aluminium orthovanadate (Cmm2, no. 35) by a fit to the RPA's screening (on r²SCAN's bands) => screening wave vector 1.45 Å⁻¹
Cs2PbCdBr3Cl3 (R3) by a fit to the RPA's screening (on r²SCAN's bands) => screening wave vector 1.17 Å⁻¹
MgAl2SiF12 (R-3, no. 148) by a fit to the RPA's screening (on r²SCAN's bands) => screening wave vector 1.50 Å⁻¹
NaSi2As3 (Cc, no. 9) by a fit to the RPA's screening (on r²SCAN's bands) => screening wave vector 1.15 Å⁻¹
SrPb4Te5 (I4/m, no. 87) by a fit to the RPA's screening (on r²SCAN's bands) => screening wave vector 1.13 Å⁻¹
Bi4As4O11S (P-1) by a fit to the RPA's screening (on r²SCAN's bands) => screening wave vector 1.27 Å⁻¹
GeSiO4 (Cmmm, no. 65) by a fit to the RPA's screening (on r²SCAN's bands) => screening wave vector 1.56 Å⁻¹
LaAlN2 (Pna21) by a fit to the RPA's screening (on r²SCAN's bands) => screening wave vector 1.35 Å⁻¹
Be2TeSe (Pna21) by a fit to the RPA's screening (on r²SCAN's bands) => screening wave vector 1.24 Å⁻¹
CsNaCaI3Br (Pmc2_1, no. 26) by a fit to the RPA's screening (on r²SCAN's bands) => screening wave vector 1.15 Å⁻¹
tetragonal Sr2MgTeO6 by a fit to the RPA's screening (on r²SCAN's bands) => screening wave vector 1.47 Å⁻¹
BaMg(TeO3)2 (R-3, no. 148) by a fit to the RPA's screening (on r²SCAN's bands) => screening wave vector 1.33 Å⁻¹